compound & symmetry & theory & result \\
\hline
Cs2CeBi2Se6 & C2/m & r²SCAN+rVV10 & EFG V_zz (Bi) -4.80 ×10²¹ V/m²; quadrupole asymmetry parameter for bismuth 0.45; magnitude of the Bi quadrupole coupling constant 49.0 MHz; highest zero-field quadrupole resonance frequency of the Bi nuclei 8.03 MHz \\
NbVAl & Imma & DFT (r2SCAN) & EFG V_zz (Nb) -1.97 ×10²¹ V/m²; quadrupole asymmetry parameter for niobium 0.23; magnitude of the Nb quadrupole coupling constant 15.2 MHz; highest zero-field quadrupole resonance frequency of the Nb nuclei 2.52 MHz; EFG V_zz (V) 2.85 ×10²¹ V/m²; quadrupole asymmetry parameter for vanadium 0.47 \\
Ba2AgIn2 & C2/m & DFT (r2SCAN) & EFG V_zz (Ag) 6.78 ×10²¹ V/m²; quadrupole asymmetry parameter for silver 0.47 \\
CaGeP2 & I-42d & DFT (r2SCAN) & EFG V_zz (Ca) 3.90 ×10²¹ V/m²; quadrupole asymmetry parameter for calcium 0.00; magnitude of the Ca quadrupole coupling constant 3.85 MHz; highest zero-field quadrupole resonance frequency of the Ca nuclei 0.825 MHz; EFG V_zz (Ge) 5.65 ×10²¹ V/m²; quadrupole asymmetry parameter for germanium 0.00 \\
Sr2AlTiS5 & Cmc21 & DFT (r2SCAN) & EFG V_zz (Al) -1.41 ×10²¹ V/m²; quadrupole asymmetry parameter for aluminum 0.82; magnitude of the Al quadrupole coupling constant 4.99 MHz; highest zero-field quadrupole resonance frequency of the Al nuclei 1.36 MHz; EFG V_zz (Ti) 6.02 ×10²¹ V/m²; quadrupole asymmetry parameter for titanium 0.19 \\
RaPb3Br8 & Pm-3m & r²SCAN+rVV10 & EFG V_zz (Ra) 0.00 ×10²¹ V/m²; EFG V_zz (Pb) -1.51 ×10²¹ V/m²; quadrupole asymmetry parameter for lead 0.00; EFG V_zz (Br) -8.85 ×10²¹ V/m²; quadrupole asymmetry parameter for bromine 0.00; magnitude of the Br quadrupole coupling constant 66.0 MHz \\
NbNi4Zn & F-43m & DFT (r2SCAN) & EFG V_zz (Nb) 0.00 ×10²¹ V/m²; EFG V_zz (Ni) -4.70 ×10²¹ V/m²; quadrupole asymmetry parameter for nickel 0.00; magnitude of the Ni quadrupole coupling constant 18.4 MHz; highest zero-field quadrupole resonance frequency of the Ni nuclei 9.21 MHz; EFG V_zz (Zn) 0.00 ×10²¹ V/m² \\
TlLaMgTe3 & Cmcm & r²SCAN+rVV10 & EFG V_zz (Mg) -0.88 ×10²¹ V/m²; quadrupole asymmetry parameter for magnesium 0.07; magnitude of the Mg quadrupole coupling constant 4.23 MHz; highest zero-field quadrupole resonance frequency of the Mg nuclei 1.27 MHz \\
Ga5Ge & Cmmm & DFT (r2SCAN) & EFG V_zz (Ge) 4.12 ×10²¹ V/m²; quadrupole asymmetry parameter for germanium 0.05; magnitude of the Ge quadrupole coupling constant 19.5 MHz; highest zero-field quadrupole resonance frequency of the Ge nuclei 3.25 MHz \\
AgGa(SeO4)2 & P-3 & DFT (r2SCAN) & EFG V_zz (Ag) 2.67 ×10²¹ V/m²; quadrupole asymmetry parameter for silver 0.00; EFG V_zz (Ga) -1.01 ×10²¹ V/m²; quadrupole asymmetry parameter for gallium 0.00; magnitude of the Ga quadrupole coupling constant 4.17 MHz; highest zero-field quadrupole resonance frequency of the Ga nuclei 2.08 MHz \\
Ba2OF2 & P42/mcm & DFT (r2SCAN) & EFG V_zz (Ba) 12.9 ×10²¹ V/m²; quadrupole asymmetry parameter for barium 0.04; magnitude of the Ba quadrupole coupling constant 73.4 MHz; highest zero-field quadrupole resonance frequency of the Ba nuclei 36.7 MHz; EFG V_zz (O) 0.45 ×10²¹ V/m²; quadrupole asymmetry parameter for oxygen 0.00 \\
Zr4SiAs & P4/mcc & DFT (r2SCAN) & EFG V_zz (Zr) 1.95 ×10²¹ V/m²; quadrupole asymmetry parameter for zirconium 0.45; magnitude of the Zr quadrupole coupling constant 8.30 MHz; highest zero-field quadrupole resonance frequency of the Zr nuclei 2.40 MHz; EFG V_zz (Si) 4.83 ×10²¹ V/m²; quadrupole asymmetry parameter for silicon 0.00 \\
C2H12Cl2N8O10Sr & P-1 & r²SCAN+rVV10 & EFG V_zz (Sr) 3.82 ×10²¹ V/m²; quadrupole asymmetry parameter for strontium 0.69; magnitude of the Sr quadrupole coupling constant 28.2 MHz; highest zero-field quadrupole resonance frequency of the Sr nuclei 4.51 MHz \\
ScAg8In2 & C2/m & DFT (r2SCAN) & EFG V_zz (Sc) -1.53 ×10²¹ V/m²; quadrupole asymmetry parameter for scandium 0.39; magnitude of the Sc quadrupole coupling constant 8.15 MHz; highest zero-field quadrupole resonance frequency of the Sc nuclei 1.72 MHz; EFG V_zz (In) 2.34 ×10²¹ V/m²; quadrupole asymmetry parameter for indium 0.94 \\
Mg3Pd2In4 & C2/m & DFT (r2SCAN) & EFG V_zz (Pd) 2.36 ×10²¹ V/m²; quadrupole asymmetry parameter for palladium 0.26; magnitude of the Pd quadrupole coupling constant 37.7 MHz; highest zero-field quadrupole resonance frequency of the Pd nuclei 11.2 MHz \\
Mg7Au2Sn & I4/mmm & DFT (r2SCAN) & EFG V_zz (Sn) -2.39 ×10²¹ V/m²; quadrupole asymmetry parameter for tin 0.00 \\